Computed values

r²SCAN+D4 gives chlorine replacing sulfur (ClS) in AlGaCu₂S₄ (I-42m) (1 of 16 replaced) (remark: doubtful) a net spin magnetisation per cell of 0.111 μB and a highest spin magnetic moment among all atomic sites of 0.031 μB.

DFT-PBEsol gives Cu substituting for Pt in MnPtNi2 (I-4m2) (1 in 8) a lattice parameter along the a axis of 3.611 Å, a c-axis length of 7.290 Å, an avg. dopant–NN distance (12 neighbors) of 2.529 Å and a change in average atomic volume of -0.908 %.